{"formula": "B on a Si site at the Si-terminated NiSi2(111)/N-terminated TiN(111) coincidence interface", "case": "substituting for Si 0.6 Å from the interface plane, one solute atom per 0.88 nm², matched at 7:12 surface cells, rotated by 10.9°, TiN strained by -2.8% and -2.8%", "xc": "r²SCAN", "remark": "not checked against measurements; an idealized interface, with no sites tried inside the TiN; the solute relaxes over 1 Å off that site", "solute binding energy relative to a substitutional site in bulk NiSi2, negative if bound [eV]": -0.70}